{"compound": "RuCl4 on Al-precovered (14.9 nm⁻²), Al-terminated RuAl(100)", "system": "simulation cell of 1.07 nm² in the surface plane", "method": "rev-vdW-DF2", "remark": "an adsorbed state may be short-lived; the layer is metastable", "net Bader charge on the adsorbate [e]": -2.99, "work function change on adsorption [eV]": 0.43, "highest harmonic wavenumber of the adsorbate [cm-1]": 295}
{"compound": "H2 adsorbed on Ru(10-15) precovered with 1.8 chd per nm²", "system": "1.69 nm² cell, chd: 1,3-cyclohexadiene", "method": "rev-vdW-DF2", "remark": "an adsorbed state may be short-lived; it may split as it lands", "net Bader charge on the adsorbate [e]": -0.12, "work function change on adsorption [eV]": -0.03, "highest harmonic wavenumber of the adsorbate [cm-1]": 2096}